Ir(111) on Pb-ended PbTiO3(100) (tetragonal perovskite structure) by r²SCAN+rVV10 with HSE06 band edges -> Schottky barrier to the conduction band 1.36 eV
V2C/InAlAs2(001) Schottky junction by r²SCAN with HSE06 band edges (remark: this method failed its lab check) -> Schottky barrier to the conduction band 0.45 eV, Schottky barrier to the valence band 0.91 eV
PtBi/4H-SiC(000-1) Schottky junction by r²SCAN with HSE06 band edges (remark: this method failed its lab check) -> Schottky barrier to the conduction band 1.28 eV, Schottky barrier to the valence band 1.86 eV
P21/m TaSe3(001) on P-4m2 Ga2AsP(100) [zincblende (110)] by r²SCAN+rVV10 with HSE06 band edges (remark: this method failed a lab check: a barrier's change between two metals on one substrate) -> Schottky barrier to the conduction band 0.91 eV, Schottky barrier to the valence band 0.85 eV
bcc Cr(100)/rock-salt SrPo(100) contact by r²SCAN+rVV10 with HSE06 band edges (remark: this method failed a lab check: a barrier's change between two metals on one substrate) -> Schottky barrier to the conduction band 0.15 eV, Schottky barrier to the valence band 1.34 eV
cubic MgAg(110)/GaSe(0001) [P6_3/mmc] contact by r²SCAN+rVV10 with HSE06 band edges (remark: this method failed a lab check: a barrier's change between two metals on one substrate) -> Schottky barrier to the conduction band 0.26 eV, Schottky barrier to the valence band 1.53 eV
NbB2/c-BN(001) Schottky junction by r²SCAN with HSE06 band edges (remark: this method failed its lab check) -> Schottky barrier to the conduction band 2.78 eV, Schottky barrier to the valence band 3.00 eV
TiAl(101) bonded to HfO2(111) (baddeleyite type) by r²SCAN+rVV10 with HSE06 band edges -> Schottky barrier to the conduction band 1.29 eV